Within r2SCAN meta-GGA, Sr3InGaSn2 (space group Imm2) is found to have a spectral width of the hyperbolic regime of 0.51 eV and a ⟨ε2^inter⟩ (800–2500 nm) of 9.7.